## wurtzite Ga<sub>0.75</sub>Sc<sub>0.25</sub>N doped with O (6.25% of anion sites), charge-compensated by cation vacancies (2.08% of cation sites), no applied stress, one quasirandom Ga<sub>35</sub>Sc<sub>12</sub>N<sub>45</sub>O<sub>3</sub> supercell, single-domain homogeneous reversal by way of the h-BN-type structure
r2SCAN+rVV10 results
spontaneous polarization (half the charge switched along c): 117.2 μC/cm²
mean travel of the anions relative to the cations: 1.206 Å
effective charge of an anion over its travel: -2.91 e

## wz-AlN with a cation-site B concentration of 8.33%, (0001) film, +2% biaxial strain, Al<sub>44</sub>B<sub>4</sub>N<sub>48</sub> SQS cell, homogeneous polarization switching via the h-BN-like structure
LDA results
spontaneous polarization (half the charge switched along c): 129.9 μC/cm²